DFT results

GGA-PBEsol predicts that Ti2MoNi (Fm-3m) has a ρ_calc of 7.405 g/cm^3, a ⟨dNN⟩ of 2.632 Å, a unit cell dimension a of 6.078 Å and a Ni-site bond length averaged over the 8 nearest neighbours of 2.632 Å. GGA-PBE gives ZrNb (Cmmm) a DOS within ~0.2 eV of EF of 1.711 states/eV per atom and a mean Fermi velocity ⟨vF⟩ of 4.234 10⁵ m/s. GGA-PBEsol predicts that zinc-blende SnC has a V/N of 15.9 A^3/atom. GGA-PBEsol predicts that TaCuAl (Cmmm) has a DOS within ~0.2 eV of EF of 0.422 states/eV per atom. PBE+U gives Be15Gd6Pd8 (Fm-3m) a formation energy from the elements of -0.33 eV/atom. GGA-PBEsol gives YBa2Cu3O7 (Pmmm) (-4.5% biaxial strain in the (010) plane, other dimensions held) a DOS within ~0.4 eV of EF of 0.293 states/eV per atom, an E_strain of 54.76 meV atom⁻¹ and an average in-plane stress (σxx + σyy)/2 (tensile > 0) of -16.76 GPa. MACE-MPA-0 (machine-learned potential) predicts that CuCo3 (P-6m2) has a V/N of 11.2 A^3/atom. r²SCAN predicts that InGaN2 (P3m1) has a min. optical phonon freq. at Γ (imag. as negative) of 109.5 cm^-1. GGA-PBE predicts that Ta3VO8 (P2/m) (+2% biaxial strain in the (001) plane, other dimensions held) has a net magnetic moment μ of 0.23 Bohr magnetons per atom. GGA-PBEsol predicts that a two-dimensional (2D) nanosheet of HfSn3Se8 (isotropic in-plane strain of +2%) has an E_strain of 7.324 meV atom⁻¹ and a mean in-plane stress (σxx + σyy)/2 (negative in compression) of 1.407 N/m. GGA-PBEsol gives LaNaO2 (R-3m) a min. optical phonon freq. at Γ (imag. as negative) of -53.32 cm^-1. r²SCAN gives WMo2GeSi5 (Cm) (-1.2% [010] uniaxial strain) a maximum first-shell Ge–neighbour separation r_max of 2.667 Å and a mean ε_trans of 0.168 %. GGA-PBE gives CoAgP4 (P21/c) a P-site bond length averaged over the 4 nearest neighbours of 2.339 Å. PBE+D3(BJ) predicts that InVSe4 (P3m1) (no spin) (remark: doubtful) has a DOS within ~0.4 eV of EF of 0.738 states/eV per atom. GGA-PBE gives wurtzite ZnS (P63mc) (+0.5% [0001] uniaxial strain) a unit cell dimension a of 3.842 Å, a c of 6.339 Å, a ρ_calc of 3.994 g/cm^3, a ⟨dNN⟩ of 2.359 Å, a shortest Zn–neighbor distance in the first coordination shell of 2.359 Å and a maximum first-shell Zn–neighbour separation r_max of 2.368 Å. In experiments on unstrained ZnS (wurtzite 2H, P63mc), the density is 4.09 g/cm³ (X-ray density). In experiments on unstrained ZnS (wurtzite, P63mc), a = 3.81, c = 6.26 Å. GGA-PBE gives ordered In0.125Ga0.75Al0.125N (P-42m) a V/N of 12.1 A^3/atom.